Relaxed structures from a DFT study of Al on Sc's site next to F on O's site in Sc2O3 (Ia-3)

They can include metastable forms, forms that only their symmetry keeps from distorting, and reference structures, such as a clean host or a free molecule. Many lattices were held, and may come from another functional. Learned potentials proposed many of the starting structures, and made any amorphous part.

A supercell with the defect (1 Al, 1 F, 47 O and 31 Sc atoms, charge -1), relaxed in r2SCAN:
80
Lattice="0 9.8337 0 0 0 -9.8337 -9.8337 0 0" pbc="T T T"
Sc -2.446 2.094 -9.825
Sc -7.395 2.783 -9.822
Sc -4.878 4.894 -9.829
Sc -4.944 9.82 -9.818
Al -0.059 0.113 -9.745
O -1.315 8.638 -8.995
O -6.297 1.29 -8.893
O -3.486 3.618 -8.865
O -8.414 6.249 -8.821
O -0.847 1.338 -8.573
O -8.875 3.554 -8.558
O -8.617 9.023 -8.614
O -3.952 6.314 -8.53
O -5.86 8.448 -8.534
O -3.606 0.937 -8.438
O -6.192 3.963 -8.426
O -1.272 5.929 -8.447
Sc -9.82 7.42 -7.763
Sc -4.906 2.463 -7.715
Sc -7.724 4.92 -7.375
Sc -2.79 4.943 -7.377
Sc -7.052 9.821 -7.423
Sc -2.083 9.825 -7.387
Sc -9.809 2.453 -7.05
Sc -4.922 7.379 -7.028
O -1.292 3.947 -6.352
O -8.546 0.915 -6.301
O -6.205 5.86 -6.294
O -3.618 8.898 -6.304
O -5.859 1.38 -6.214
O -3.98 3.537 -6.199
O -8.904 6.333 -6.227
O -0.936 8.446 -6.223
O -1.39 1.282 -5.878
O -8.446 3.61 -5.886
O -6.327 8.548 -5.86
O -3.52 6.213 -5.84
Sc -0.018 4.901 -4.962
Sc -7.366 2.125 -4.922
Sc -2.466 2.799 -4.928
Sc -4.94 4.913 -4.888
Sc -7.376 7.008 -4.919
Sc -2.444 7.73 -4.895
Sc -4.915 9.83 -4.921
Sc -0.012 9.82 -4.89
O -3.533 1.29 -3.973
O -6.293 3.612 -4.007
O -1.37 6.187 -3.982
O -8.432 8.53 -3.889
O -8.535 5.745 -3.675
O -8.896 1.396 -3.611
O -0.958 3.49 -3.644
O -5.873 6.325 -3.592
O -3.975 8.446 -3.615
O -6.221 0.941 -3.513
O -3.632 3.977 -3.522
O -1.295 8.916 -3.532
Sc -4.937 2.499 -2.802
Sc -9.73 7.222 -2.782
Sc -7.724 0.066 -2.475
Sc -2.114 4.902 -2.461
Sc -2.794 9.825 -2.439
Sc -7.122 5.081 -2.323
Sc -0.034 2.426 -2.069
Sc -4.918 7.371 -2.081
O -8.547 3.861 -1.414
O -3.613 5.853 -1.397
O -6.291 8.904 -1.39
O -1.259 0.843 -1.264
O -3.962 1.404 -1.283
O -5.871 3.532 -1.271
O -1.012 6.33 -1.302
F -9.219 8.672 -1.225
O -1.396 3.615 -0.961
O -3.567 8.551 -0.93
O -8.551 1.205 -0.826
O -6.165 6.23 -0.814
Sc -9.727 5.029 -0.109
Sc -7.466 7.651 -0.117
Sc -2.445 7.054 -0.002

A supercell with the defect (1 Al, 1 F, 47 O and 31 Sc atoms, charge -1), relaxed in HSE06:
80
Lattice="0 9.8337 0 0 0 -9.8337 -9.8337 0 0" pbc="T T T"
Sc -2.448 2.094 -9.828
Sc -7.394 2.785 -9.822
Sc -4.877 4.892 -9.828
Sc -4.945 9.821 -9.818
Al -0.06 0.116 -9.742
O -1.32 8.635 -8.989
O -6.295 1.292 -8.892
O -3.488 3.616 -8.863
O -8.412 6.248 -8.813
O -0.851 1.338 -8.573
O -8.873 3.559 -8.559
O -8.616 9.017 -8.617
O -1.27 5.931 -8.452
O -3.948 6.312 -8.528
O -5.853 8.457 -8.527
O -3.605 0.94 -8.441
O -6.192 3.96 -8.425
Sc -9.821 7.42 -7.764
Sc -4.906 2.463 -7.713
Sc -7.722 4.919 -7.374
Sc -2.788 4.941 -7.377
Sc -7.051 9.822 -7.424
Sc -2.085 9.826 -7.387
Sc -9.809 2.453 -7.052
Sc -4.921 7.38 -7.027
O -1.292 3.945 -6.35
O -8.546 0.917 -6.3
O -6.204 5.863 -6.289
O -3.617 8.896 -6.301
O -5.861 1.377 -6.215
O -3.976 3.538 -6.201
O -8.902 6.331 -6.229
O -0.937 8.449 -6.227
O -1.389 1.283 -5.883
O -8.449 3.607 -5.89
O -6.326 8.548 -5.861
O -3.52 6.213 -5.843
Sc -0.019 4.901 -4.964
Sc -7.366 2.125 -4.922
Sc -2.467 2.797 -4.927
Sc -4.94 4.912 -4.887
Sc -7.376 7.009 -4.92
Sc -2.441 7.73 -4.894
Sc -4.916 9.83 -4.92
Sc -0.013 9.818 -4.892
O -3.536 1.291 -3.971
O -6.284 3.604 -4.014
O -1.366 6.186 -3.978
O -8.435 8.527 -3.887
O -8.536 5.744 -3.685
O -8.895 1.389 -3.609
O -0.96 3.49 -3.643
O -5.878 6.323 -3.588
O -3.975 8.448 -3.615
O -6.223 0.942 -3.514
O -3.631 3.975 -3.524
O -1.303 8.921 -3.544
Sc -4.941 2.501 -2.802
Sc -9.715 7.208 -2.769
Sc -7.725 0.064 -2.478
Sc -2.116 4.901 -2.462
Sc -2.795 9.824 -2.441
Sc -7.138 5.099 -2.315
Sc -0.033 2.428 -2.068
Sc -4.917 7.371 -2.082
O -8.548 3.862 -1.41
O -3.611 5.856 -1.394
O -6.298 8.9 -1.387
O -1.263 0.85 -1.264
O -3.962 1.401 -1.285
O -5.874 3.536 -1.269
O -1.018 6.326 -1.302
F -9.224 8.682 -1.233
O -1.394 3.614 -0.965
O -3.57 8.551 -0.933
O -8.55 1.212 -0.83
O -6.153 6.232 -0.812
Sc -9.721 5.037 -0.113
Sc -7.465 7.634 -0.125
Sc -2.447 7.053 -0.003

A supercell with the defect (1 Al, 1 F, 47 O and 31 Sc atoms, charge -1), relaxed in PBEsol:
80
Lattice="0 9.8337 0 0 0 -9.8337 -9.8337 0 0" pbc="T T T"
Sc -2.449 2.092 -9.828
Sc -7.393 2.788 -9.822
Sc -4.879 4.896 -9.831
Sc -4.939 9.821 -9.814
Al -0.058 0.116 -9.741
O -1.317 8.635 -8.988
O -6.295 1.289 -8.888
O -3.491 3.618 -8.864
O -8.417 6.252 -8.828
O -0.856 1.346 -8.569
O -8.871 3.556 -8.557
O -8.611 9.018 -8.606
O -3.954 6.309 -8.529
O -5.863 8.446 -8.533
O -3.607 0.941 -8.44
O -6.193 3.96 -8.43
O -1.274 5.927 -8.449
Sc -9.824 7.416 -7.765
Sc -4.907 2.465 -7.72
Sc -7.73 4.92 -7.377
Sc -2.796 4.942 -7.376
Sc -7.045 9.824 -7.415
Sc -2.081 9.826 -7.386
Sc -9.811 2.456 -7.043
Sc -4.921 7.377 -7.021
O -8.546 0.92 -6.298
O -1.292 3.947 -6.347
O -6.206 5.86 -6.29
O -3.619 8.897 -6.301
O -5.861 1.377 -6.214
O -3.979 3.539 -6.199
O -8.903 6.327 -6.228
O -0.939 8.449 -6.224
O -1.39 1.284 -5.882
O -8.447 3.612 -5.888
O -6.322 8.546 -5.861
O -3.523 6.214 -5.842
Sc -0.016 4.902 -4.959
Sc -7.367 2.118 -4.923
Sc -2.465 2.805 -4.927
Sc -4.941 4.909 -4.889
Sc -7.375 7.002 -4.918
Sc -2.447 7.737 -4.898
Sc -4.915 9.83 -4.921
Sc -0.015 9.823 -4.89
O -3.537 1.291 -3.972
O -6.29 3.607 -4.01
O -1.37 6.188 -3.982
O -8.441 8.527 -3.9
O -8.534 5.753 -3.669
O -8.895 1.392 -3.611
O -0.959 3.495 -3.644
O -5.873 6.318 -3.59
O -3.976 8.45 -3.615
O -6.222 0.939 -3.519
O -3.632 3.975 -3.524
O -1.298 8.913 -3.536
Sc -4.938 2.498 -2.809
Sc -9.746 7.228 -2.804
Sc -7.724 0.058 -2.481
Sc -2.11 4.9 -2.461
Sc -2.802 9.827 -2.441
Sc -7.11 5.078 -2.324
Sc -0.031 2.427 -2.066
Sc -4.92 7.374 -2.076
O -8.547 3.866 -1.408
O -3.612 5.856 -1.394
O -6.285 8.911 -1.381
O -1.26 0.847 -1.268
O -3.961 1.4 -1.284
O -5.873 3.537 -1.275
O -1.004 6.324 -1.304
F -9.198 8.65 -1.222
O -1.396 3.613 -0.964
O -3.565 8.551 -0.932
O -8.544 1.205 -0.835
O -6.17 6.234 -0.82
Sc -9.73 5.024 -0.107
Sc -7.451 7.671 -0.096
Sc -2.445 7.046 -0.003

A supercell with the defect (1 Al, 1 F, 47 O and 31 Sc atoms, charge -1), relaxed in RPBE:
80
Lattice="0 9.8337 0 0 0 -9.8337 -9.8337 0 0" pbc="T T T"
Sc -2.448 2.097 -9.825
Sc -7.396 2.782 -9.823
Sc -4.875 4.892 -9.829
Sc -4.943 9.82 -9.816
Al -0.06 0.118 -9.741
O -1.327 8.642 -8.995
O -6.305 1.286 -8.894
O -3.478 3.622 -8.865
O -8.404 6.25 -8.826
O -0.85 1.354 -8.576
O -8.881 3.55 -8.565
O -8.62 9.027 -8.603
O -3.954 6.323 -8.533
O -5.862 8.436 -8.54
O -3.612 0.934 -8.43
O -6.189 3.965 -8.419
O -1.266 5.924 -8.44
Sc -9.82 7.421 -7.763
Sc -4.907 2.463 -7.713
Sc -7.724 4.919 -7.378
Sc -2.788 4.946 -7.375
Sc -7.054 9.819 -7.42
Sc -2.086 9.824 -7.386
Sc -9.808 2.453 -7.05
Sc -4.924 7.378 -7.029
O -1.288 3.947 -6.361
O -8.55 0.911 -6.306
O -6.201 5.856 -6.3
O -3.624 8.901 -6.312
O -5.857 1.388 -6.208
O -3.985 3.53 -6.194
O -8.907 6.341 -6.224
O -0.934 8.438 -6.219
O -1.398 1.277 -5.876
O -8.437 3.613 -5.887
O -6.336 8.553 -5.857
O -3.512 6.209 -5.835
Sc -0.02 4.901 -4.965
Sc -7.366 2.127 -4.921
Sc -2.467 2.798 -4.929
Sc -4.941 4.912 -4.886
Sc -7.375 7.007 -4.919
Sc -2.445 7.731 -4.894
Sc -4.915 9.83 -4.921
Sc -0.012 9.819 -4.89
O -3.523 1.285 -3.974
O -6.305 3.619 -4.004
O -1.377 6.183 -3.987
O -8.423 8.53 -3.895
O -8.535 5.737 -3.67
O -8.899 1.402 -3.616
O -0.954 3.481 -3.649
O -5.868 6.334 -3.594
O -3.979 8.44 -3.619
O -6.215 0.94 -3.505
O -3.636 3.98 -3.513
O -1.289 8.913 -3.523
Sc -4.938 2.499 -2.801
Sc -9.729 7.218 -2.792
Sc -7.722 0.066 -2.478
Sc -2.113 4.901 -2.461
Sc -2.793 9.825 -2.439
Sc -7.118 5.084 -2.32
Sc -0.037 2.426 -2.071
Sc -4.918 7.374 -2.079
O -8.548 3.863 -1.426
O -3.615 5.851 -1.404
O -6.285 8.91 -1.396
O -1.257 0.842 -1.274
O -3.966 1.411 -1.279
O -5.868 3.524 -1.266
O -1.006 6.339 -1.303
F -9.222 8.651 -1.22
O -1.404 3.62 -0.957
O -3.557 8.555 -0.926
O -8.539 1.199 -0.825
O -6.171 6.23 -0.808
Sc -9.722 5.032 -0.115
Sc -7.466 7.659 -0.119
Sc -2.444 7.054 0.001
